Computed values

| crystal | method | remark | result |
|---|---|---|---|
| rhombohedral Bi(01-12) on hexagonal YCu5(11-21) | r2SCAN+rVV10 | - | work of separation (WoS) 1.90 J m-2; shortest interatomic distance across the interface 2.73 angstrom; contact potential -0.0252 eV |
| γ′-Cu3Al(100) on fluorite-type NiSi2(111) | r2SCAN+rVV10 | - | work of separation (WoS) 2.41 J m-2; shortest interatomic distance across the interface 2.23 angstrom; contact potential 0.287 eV |
| Fm-3m VN(100) on F-43m AlSb(100) | r2SCAN+rVV10 | this method failed a lab check: work of separation | work of separation (WoS) 0.961 J m-2 |
| P63mc CdS(0001)A on R-3m Sb2Te3(0001) | r2SCAN+rVV10 | - | work of separation (WoS) 0.365 J m-2; shortest interatomic distance across the interface 3.15 angstrom; interfacial dipole 0.622 eV |